{"formula": "Al11Ga4Li5N10O10", "sg": "Pmc21", "xc": "HSEsol", "magnetic moment per atom [μB per atom]": 0.0}
{"formula": "LaRh6GeAs3", "sg": "P-6m2", "xc": "r2SCAN", "magnetic moment per atom [μB per atom]": 0.0}
{"formula": "AgMo2S6Ta", "sg": "Cmc21", "xc": "r2SCAN+rVV10", "magnetic moment per atom [μB per atom]": 0.0}
{"formula": "BiGeTe3", "sg": "C2/m", "xc": "r2SCAN+rVV10", "magnetic moment per atom [μB per atom]": 0.0}
{"formula": "LuSiTi", "sg": "P4/nmm", "xc": "PBEsol", "magnetic moment per atom [μB per atom]": 0.0}
{"formula": "CoNi12Ga2Sb", "sg": "I4/mmm", "xc": "r2SCAN", "magnetic moment per atom [μB per atom]": 0.4}
{"formula": "Y2O2(CO3)", "sg": "C2/c", "xc": "r2SCAN+D4", "magnetic moment per atom [μB per atom]": 0.0}
{"formula": "KC3ON4H", "sg": "P21/c", "xc": "r2SCAN", "magnetic moment per atom [μB per atom]": 0.0}